Calculated properties

We ran phonons alone in r2SCAN, at 300 K on Y3Co2B2N3 in I4/mmm and found that its conduction-electron mean free path at room temperature calculated with r2SCAN plus any correction for spin-orbit interaction is 17.7 nm and its phonon-limited electrical resistivity at room temperature is 23.19 micro-ohm cm.